formula	symmetry	theory	calculated band-gap energy [eV]
MoPdNi2Ge2	P4mm, no. 99	PBEsol+SOC	0.00